Computed values

According to r²SCAN, BiAlIrO6 in P-31c has a vibrational free energy (50 K) of 69 meV/atom, a vibrational free energy (100 K) of 67 meV/atom, a vibrational free energy (200 K) of 58 meV/atom, a vibrational free energy (298 K) of 41 meV/atom, a vibrational free energy (600 K) of -44 meV/atom and a vibrational free energy (1000 K) of -213 meV/atom.